First-principles data

| crystal | symmetry | system | functional | lowest zone-center optical phonon frequency (negative if imaginary) [cm^-1] |
|---|---|---|---|---|
| LaH<sub>3</sub> | Fm-3m | -0.5% axial strain in the [110] direction | MACE-MPA-0 (machine-learned potential) | 380.2 |